Computed values

r²SCAN predicts that Cs2InGaTe4 [I-42m] has a ΔH<sub>f</sub> of -0.9 eV per atom.

PBE predicts that MgSrH<sub>4</sub> [Cmc2<sub>1</sub>, #36] has an average volume per atom of 13 Å³/atom.